DFT results

According to r2SCAN, TlPt2Se3 (P-3m1) has a valence-band separation Ev1 − Ev2 of 0.47 eV.
According to r2SCAN, Tl2SrV2O7 (R32) has a valence-band separation Ev1 − Ev2 of 1.08 eV.
At the r²SCAN+rVV10 level, Fr2BiCuBr6 (Fm-3m) shows a valence-band separation Ev1 − Ev2 of 0.25 eV.
At the r²SCAN+rVV10 level, RaAl2Se4 (I422) shows a valence-band separation Ev1 − Ev2 of 0.00 eV.
At the r2SCAN level, K2Cr2HAsO10 (P3_221) shows a valence-band separation Ev1 − Ev2 of 0.00 eV.
According to r²SCAN+rVV10, MgGa2TeSe3 (P1) has a valence-band separation Ev1 − Ev2 of 0.10 eV.
At the r2SCAN level, Cs2Ti6O13 (C2/m) shows a valence-band separation Ev1 − Ev2 of 0.01 eV.
At the r2SCAN level, Pm2TbHoN4 (P2/m) shows a valence-band separation Ev1 − Ev2 of 0.00 eV.
According to r²SCAN+rVV10, C11H8Cl2N2O2 (P-1) has a valence-band separation Ev1 − Ev2 of 0.09 eV.
At the r²SCAN+rVV10 level, BeCdSn2As4 (I-42m) shows a valence-band separation Ev1 − Ev2 of 0.00 eV.
At the r²SCAN+rVV10 level, FrNaAg2Po2 (P-3m1) shows a valence-band separation Ev1 − Ev2 of 0.00 eV.
According to r²SCAN+rVV10, C14H15ClN2 (P21) has a valence-band separation Ev1 − Ev2 of 0.00 eV.
At the r²SCAN+rVV10 level, SrCaZnSbP (Cmc2_1) shows a valence-band separation Ev1 − Ev2 of 0.51 eV.
According to r2SCAN, russellite bismuth tungstate has a valence-band separation Ev1 − Ev2 of 0.00 eV.
According to r²SCAN+rVV10, RbNa2CuS2 (I4/mmm) has a valence-band separation Ev1 − Ev2 of 0.00 eV.
According to r²SCAN+rVV10, KTbMgBr6 (P-31c) has a valence-band separation Ev1 − Ev2 of 0.00 eV.